Calculated properties

CsHgSb (I4/mmm) was studied in r2SCAN meta-GGA, where its crystallographic density Dx equals 4.29 g cm⁻³, its E_hull (compound itself excluded from the hull) equals 114 meV atom⁻¹ and its E_coh equals 1.60 eV atom⁻¹.
Within r2SCAN meta-GGA, K3Fe2Sc(SeO3)6 (P-31m) is found to have a crystallographic density Dx of 3.12 g cm⁻³, an E_hull (compound itself excluded from the hull) of 47 meV atom⁻¹ and an E_coh of 4.19 eV atom⁻¹.
TaCu3Po4 (P-42m) was studied in r2SCAN meta-GGA, where its crystallographic density Dx equals 8.69 g cm⁻³, its E_hull (compound itself excluded from the hull) equals 58 meV atom⁻¹ and its E_coh equals 3.55 eV atom⁻¹.
Within r2SCAN meta-GGA, NZP-type CaZr4(PO4)6 is found to have a crystallographic density Dx of 3.16 g cm⁻³, an E_hull (compound itself excluded from the hull) of -3 meV atom⁻¹ and an E_coh of 6.26 eV atom⁻¹.
Within r2SCAN meta-GGA, Pa3Rh3Sb4 (Imm2) is found to have a crystallographic density Dx of 10.50 g cm⁻³, an E_hull (compound itself excluded from the hull) of 382 meV atom⁻¹, an E_coh of 5.12 eV atom⁻¹ and a DOS at EF of 0.89 per eV per atom.
Te4S (C2) was studied in r2SCAN+rVV10, where its crystallographic density Dx equals 5.65 g cm⁻³, its E_hull (compound itself excluded from the hull) equals 15 meV atom⁻¹ and its E_coh equals 2.60 eV atom⁻¹.
Within r2SCAN meta-GGA, Mg3Al2B10 (P6/mmm) is found to have a crystallographic density Dx of 2.88 g cm⁻³, an E_coh of 5.13 eV atom⁻¹ and a DOS at EF of 0.134 per eV per atom.
Within optB86b-vdW, SrPb2 (P-3m1) is found to have a crystallographic density Dx of 8.06 g cm⁻³ and a DOS at EF of 0.085 per eV per atom.